LAK on r2SCAN geometries run on amorphous oxide with a metal composition of In:Ga:Zn = 10:1:1, O atom (bonded to 4 In; 3.44 Å from the defect) at an O vacancy (charge 0; the missing O was bonded to 2 In and 1 Ga; nearest metals In at 1.7 Å, Ga at 1.8 Å, In at 2.6 Å, Zn at 3.7 Å and Ga at 3.8 Å) (remark: such values missed their lab check; a learned potential made the glass; the sign means little, as η is near 1) finished: C_Q(¹⁷O) = 2.46 MHz
r2SCAN run on Hf (space group #194), Mn substituting for Hf at the I2 intrinsic stacking fault on (0001) (remark: this method missed its lab check) finished: change in fault energy per 1% of sites, estimated for a dilute random solid solution = -9.5 mJ/m²
PBEsol run on Lu-substituted wurtzite GaN (33.3% cation-site substitution), (0001) epitaxial film, biaxial strain of -2%, alloy modelled by one Ga32Lu16N48 SQS, spatially uniform P reversal passing through hexagonal BN-like layers (remark: not checked against measurements) finished: energy barrier to polarisation reversal, ΔE_b = 424.0 meV per formula unit, ΔE between final and initial polarization states, E_final − E_initial, with dopants kept on their original sites = 1.9 meV per formula unit, ½ΔP on switching, c-axis component = 121.6 μC/cm2
PBEsol on rescaled r2SCAN geometries run on TiC (space group #225), interstitial helium diffusion, in its equilibrium configuration He kicks out a host C atom and occupies its site (remark: not checked against measurements; reaching this path from the most stable site may cost more) finished: migration barrier for 3D diffusion without ZPE correction = 1.40 eV, activation energy for three-dimensional migration including r2SCAN zero-point energy = 1.45 eV
harmonic transition-state theory on r2SCAN+rVV10//rev-vdW-DF2 run on reaction Ti(N(CH3)2)3(Cp)* → Ti(N(CH3)2)3* + (Cp)* on N/Ti-terminated TiN(100) (remark: the same calculation in rev-vdW-DF2 missed its lab check on barriers; the saddle is mainly another motion than the bond's breaking) finished: log10 of the forward rate constant in s⁻¹ at 200 °C = 5.1, log10 of the forward rate constant in s⁻¹ at 300 °C = 6.6, log10 of the forward rate constant in s⁻¹ at 400 °C = 7.6, log10(k_rev/s⁻¹) at 300 °C, per site at unit coverages = -5.1, log10 of the fraction of gas-phase collisions with the surface that lead to reaction at 300 °C = -0.7
rev-vdW-DF2 run on reaction MoH2Cp2* → MoH2(cyclo[CCHCHCHCH])(Cp)* + H* on Mo(110) precovered with 11.4 O per nm², 1.75 nm² surface supercell (remark: this method missed its lab check on clean surfaces' barriers; the layer has a lower arrangement that the search missed; the barrier may be far too high, as the path may not begin at the reactant's lowest pose; it binds differently on the clean surface) finished: E_TS(covered) − E_TS(clean), both relative to the gas phase = 2.33 eV
PBEsol ΔSCF on HSE06 geometries run on a-HfO2 on a-InGa3Zn2O8, O atom (bonded to 3 Hf at 2.00 to 2.14 Å; 2.7 Å from the defect's centre; 5.0 Å into the amorphous HfO2 from the interface) at interstitial H (charge +1; 5.7 Å into the amorphous HfO2 from the interface) in a stack (remark: atoms' shifts narrowly missed their lab check; one small model of the interface; includes a wider rearrangement of the stack) finished: defect-induced shift in the O 1s binding energy of the same atom = 0.37 eV, O 1s ΔBE, initial-state part (with defect minus without, same atom) = 0.31 eV, screening part of the defect-induced O 1s core-level shift (same atom, with vs. without the defect) = 0.06 eV
ωB97M-V//ωB97X-D3(BJ) run on Cu(Me-amd)(g) + O(g) → Cu(CH3NC(CH3)NCH2)(g) + OH(g), Me-amd: N,N'-dimethylacetamidinate finished: Eckart tunneling coefficient of the highest-lying transition state at 100 °C = 1, Eckart tunneling coefficient of the highest-lying transition state at 200 °C = 1, Eckart tunneling coefficient of the highest-lying transition state at 300 °C = 1, Eckart tunneling coefficient of the highest-lying transition state at 400 °C = 1
optB88-vdW//rev-vdW-DF2 run on ligand-loss step in which adsorbed Al(N(CH3)2)(Cp) sheds its N(CH3)2 ligand, which stays adsorbed, leaving Al(Cp)*, on the Ni2Al3(10-11) surface terminated by Al (remark: this method puts whole depositions too far uphill) finished: reaction energy with each species adsorbed separately = 0.07 eV
transition-state theory on PBE0-D3(BJ) on r2SCAN+rVV10 geometries run on silicon-rich hydrogenated amorphous silicon nitride (SiN:H) with 13% H (modelled as Si52N56H16), one He atom (remark: not checked against measurements; the glass is a bond-switching model; uncertain by an order of magnitude or more; a real film may be far more permeable) finished: log10 of the permeability coefficient in mol/(m·s·Pa) at infinite dilution and 25 °C, median over 5 simulation cells = -34.6, log10 of the permeability coefficient in mol/(m·s·Pa) at infinite dilution and 200 °C, median over 5 simulation cells = -26.8, log10 of the permeability coefficient in mol/(m·s·Pa) at infinite dilution and 400 °C, median over 5 simulation cells = -22.8
HSE06-D3(BJ)//r2SCAN+rVV10 run on fluorinated wurtzite ZnO(10-10) with 11.9 F/nm², ligand transfer F* + SiI4 → I* + SiFI3, which hands I to a top Zn atom (originally bonded to 4 F and 1 O), surface unit cell of 1.34 nm² (remark: not checked against measurements; the surface is metastable, as it has a lower form) finished: adsorption energy before reaction (negative if bound) = -0.85 eV, overall reaction energy, separated reactants to separated products = -1.37 eV, energy change from the separated reactants to the products as adsorbed, desorption not included = -2.13 eV, E_des of the gaseous product = 0.76 eV
optB88-vdW//rev-vdW-DF2 run on θ-phase CuAl2(101) slab with Al/Cu-terminated face carrying an adlayer of F atoms, 1.41 nm² surface supercell (remark: not checked against measurements; lies above a mixture of thinner and denser layers in rev-vdW-DF2) finished: ΔE_f per adsorbate at 4.3 nm^-2 vs. F2(g), mean = -4.28 eV